DFT results

CoMgCuF₆ [C2/c, monoclinic] / r²SCAN+U / electron m* at 26° relative to [101] 4.0 m₀ / electron m* at 4° relative to [101̄] 12 m₀ / m_e* along b 35 m₀
LuLiSe₂ [R3̄m, rhombohedral] / DFT (r2SCAN) / effective mass of electrons in the (001) plane 0.39 m₀ / conduction-band effective mass along c 0.57 m₀
RbLiPbCl4 [P21/m] / r²SCAN+rVV10 / m_e* along b 0.77 m₀ / effective mass of electrons at an angle of 4° to the crystallographic c axis 2.6 m₀ / electron mass in a direction 4° away from the perpendicular to the b–c plane 6.0 m₀
Ba₂SeS [I4₁/amd, tetragonal] / r²SCAN+rVV10 / effective mass of electrons in the (001) plane 0.41 m₀ / conduction-band effective mass along c 0.48 m₀